Simulation summary

- VO (P63/mmc), substrate: TiN(111): r2SCAN+U in-plane strain for the best simple epitaxial match to (111)-oriented TiN 1.2 %, lattice mismatch strain on TiN(111) (best symmetry-preserving match) 1.2 %, in-plane strain for the best simple symmetry-conserving match to (111)-oriented TiN 1.2 %, minimum coincidence cell area A_min on TiN(111) for misfit up to 2% 8.00 Å²